With DFT (PBEsol), we obtain for Li2HgBr2I2 (P1) a polycrystalline transverse sound velocity of 1.025 km/s and an elastic Debye temperature θ$_{D}$ of 107.8 K.
With PET-OMat-S (machine-learned potential), we obtain for Ti3CoIr2Al6 (Cmmm) a polycrystalline transverse sound velocity of 3.410 km/s and an elastic Debye temperature θ$_{D}$ of 459.6 K.
Calculations on SnZn2SiSb3P (P1) with DFT (PBEsol) yield a polycrystalline transverse sound velocity of 2.413 km/s and an elastic Debye temperature θ$_{D}$ of 268.0 K.
Calculations on Pb$_{2}$SrS$_{3}$ (#71) with DFT (PBEsol) yield a polycrystalline transverse sound velocity of 2.211 km/s and an elastic Debye temperature θ$_{D}$ of 247.1 K.
Calculations on Ti$_{2}$IrPtGe$_{2}$ (#115) with PET-OMAD-S (machine-learned potential) yield a polycrystalline transverse sound velocity of 1.923 km/s and an elastic Debye temperature θ$_{D}$ of 250.6 K.
With PET-OMat-S (machine-learned potential), we obtain for NbV$_{3}$Se$_{10}$ (#1) a polycrystalline transverse sound velocity of 2.104 km/s and an elastic Debye temperature θ$_{D}$ of 248.8 K.
Calculations on Co$_{2}$Al$_{3}$RuCu$_{2}$ (#107) with PET-OMat-S (machine-learned potential) (remark: doubtful: it relaxed to a cell whose proportions differ from the given one's by over 8%) yield a polycrystalline transverse sound velocity of 2.892 km/s and an elastic Debye temperature θ$_{D}$ of 416.0 K.
With PBEsol+D4, we obtain for Na2Li4PSb (Pmm2) (remark: doubtful: it relaxed to a cell whose proportions differ from the given one's by over 8%) a polycrystalline transverse sound velocity of 2.238 km/s and an elastic Debye temperature θ$_{D}$ of 273.9 K.